Computed values

* O interstitial near the polar-face interfaces of SiO2 on 4H-SiC, model 3, 2.8 Å into the amorphous SiO2 from interface 1, the Si face, (0001), of 4H-SiC against SiO2, bonded to 2 Si at charge 0, bonded to 2 Si at charge -2, Fermi level at the VBM of 4H-SiC, against O2 molecules: HISS (remark: one site in one model; the defect moves or rebonds away from this site; not checked against measurements) defect formation energy in charge state 0 1.65 eV
* β-Si3N4(0001) with 6.0 NH2 and 6.0 NH per nm², reaction N-SiH(NH2)2* + NH3 → N-Si(NH2)3* + H2 (co-reactant's ligand exchange; following N-H* + SiH2Cl2 → N-SiH2Cl* + HCl and then N-SiH2Cl* + NH3 → N-SiH2(NH2)* + HCl and then N-SiH2(NH2)* + NH3 → N-SiH(NH2)2* + H2; the grafted Si is bonded to one NH of the surface), 1.50 nm² cell: RPBE//r²SCAN+rVV10 (remark: not checked against measurements) reactant adsorption energy (negative if bound) 0.01 eV, overall reaction energy ΔE (isolated reactants → isolated products) -0.23 eV, reaction energy from separated reactants to separated products at the most favorable site found -0.24 eV, ΔE (separated reactants → adsorbed products, before desorption) -0.22 eV, desorption energy of the gas-phase product 0.00 eV